Computed values

formula  case  theory  remark  result
Si(100)-(2×1), with one H on each dimer atom  etch step H2O2(g) → H2O (near the surface, with no covalent bond to it) + O (on its neighbour Si and the site's own Si), with the surface's Si-Si (the named bond) parted (the first reaction of H2O2 near the Si-Si back bond of (*Si)2Si(OH)2; once the site has reacted with 1 H2O), 1.18 nm² cell  HSE06-D3(BJ)//r²SCAN+rVV10 with a ωB97M-V cluster correction  not checked against measurements  adsorption energy before reaction (negative if bound) -0.55 eV; reaction energy (from the separated reactants to the product) -5.90 eV
silanol-terminated SiO$_{2}$(101) in the α-cristobalite structure, α$_{OH}$ = 4.9 OH/nm² (single silanols only)  reaction O-InMe2* + O3 → O-InMe(CH2-OOOH)* (oxidant's insertion; following O-H* + InMe3 → O-InMe2* + CH4; the grafted In is bonded to one O and one OH of the surface), 1.63 nm² cell  ωB97M-V//r²SCAN+rVV10  not checked against measurements; an electron probably moves on adsorption; the surface has already gained unpaired spins  adsorption energy before reaction (negative if bound) -0.45 eV